gaseous Co(SiCl3)(CO)4, name: tetracarbonyl(trichlorosilyl)cobalt by binary-encounter-Bethe (BEB) theory on Hartree-Fock orbitals with an ωB97M-V threshold (remark: not checked against measurements; its ionization threshold is unsure; Hartree-Fock's electronic state may differ from DFT's) => total electron ionization cross section at 10 eV 0.168 Å², total electron ionization cross section at 12 eV 0.493 Å², total electron ionization cross section at 15 eV 2.06 Å², total electron ionization cross section at 20 eV 5.81 Å², total electron ionization cross section at 30 eV 13.0 Å², total electron ionization cross section at 50 eV 20.1 Å²
gas-phase reaction AlH2(CH3O) → AlH2 + CH3O by PBE0-D3(BJ) (remark: not checked against measurements) => molar reaction enthalpy at 298 K 452.3 kJ mol⁻¹, reaction entropy ΔS at T = 298 K and p = 1 bar 152 J/(mol K)